First-principles data

| Compound | Symmetry | System | Functional | Remark | Density of states N(E) averaged over approximately EF ± 0.4 eV [states/eV per atom] |
|---|---|---|---|---|---|
| W₂SeTe₃ | Pm | - | rev-vdW-DF2 | - | 0.276 |
| MgCu₂ZnO₄ | Pmmm | - | PBE+U | - | 0.340 |
| NiSiAs | F-43m | point defect Ga_{Si}, 1 in 8 | LAK | - | 0.482 |
| 1T-tantalum(IV) selenide | P-3m1 | under -2.25% of biaxial strain in the (0001) plane | DFT-LDA | - | 0.442 |
| WSiC2 | P3m1 | neutral W vacancy (site 2 of 3), 48-atom cell | GGA-PBE | doubtful: the cell isn't fully relaxed | 0.364 |
| TaNbCN | R3m | neutral O interstitial, 28-atom cell | GGA-PBE | - | 0.307 |
| Ag | Im-3m | - | DFT-LDA | doubtful | 0.260 |
| SiSn | Ama2 | neutral point defect Hᵢ, 48-atom cell | revTPSS | - | 0.374 |
| RuIr₃O₈ | Cmmm | point defect F_{O} (site 1 of 3), 6.25% F | GGA-PBEsol | - | 0.468 |
| Pt₃NiAl₆ | P3m1 | point defect Hg_{Al} (site 1 of 6), 16.7% Hg | r2SCAN meta-GGA | - | 0.272 |
| SnW2MoS8 | P3m1 | - | r2SCAN meta-GGA | - | 0.053 |
| TiNb | Cmmm | neutral Ti-on-Nb antisite, 32-atom cell | r2SCAN meta-GGA | - | 1.593 |
| TiMoCN | P3m1 | point defect In_{Mo}, 1 in 9 | GGA-PBEsol | - | 0.511 |
| Ag3AsO4 | P-43n | P substituting for As, 1 in 4 | r2SCAN meta-GGA | - | 0.045 |
| SrAl4 | I4/mmm | neutral Al vacancy (4-fold site), 25-atom cell | GGA-PBE | - | 0.337 |
| Ta₄W₂CN₅ | Pm | - | GGA-PBEsol | - | 0.263 |